| Compound | Symmetry | System | Functional | Remark | Result |
|---|---|---|---|---|---|
| hydroxylated (0001) surface of hexagonal La2O3 with 10.0 OH groups per nm² | - | S atom (in SH; bonded to H, and to 2 La of the surface; accepting an H bond from O) of the adsorbed product of the step OH* + H2S → SH* + H2O, coverage = 0.83/nm2 | r2SCAN on r2SCAN+rVV10 geometries | one of several forms of this termination; the surface is metastable, as it has a lower form; the product may have lower forms; a little less sure, as it converged slowly | Bader charge on S in the core-hole state, including the charge of the hole -0.33 e; change in adsorbate Bader electron population from the ground state to the core-hole state (overestimates electron transfer) 0.24 |
| zinc-blende ZnS | F-43m | Al replacing Zn, charge +1, atom: S with 1 Al at 2.27 Å and 3 Zn at 2.40 Å, 2.3 Å from the defect | r²SCAN | - | ground-state Bader charge of S -1.17 e; Δq_Bader(S) relative to the pristine bulk -0.23 e |
| W | Pm-3n | interstitial S, most stable site, S next to 5 W | r²SCAN | - | partial charge on sulfur from Bader analysis -1.26 e; Bader atomic volume of sulfur 13.0 Å³ |
| hydroxylated m-ZrO2(-111) at a bridging OH coverage of 4.5 nm⁻² | - | S atom (bonded to H and C, and to Zr of the surface; donating an H bond to O) of intact adsorbed HexSH, coverage = 0.75/nm2 | r2SCAN on r2SCAN+rVV10 geometries | at best metastable, as a reacted form is lower | ground-state Bader charge of S -0.11 e; Bader charge on S in the core-hole state, including the charge of the hole -0.10 e; change in adsorbate Bader electron population from the ground state to the core-hole state (overestimates electron transfer) 0.16 |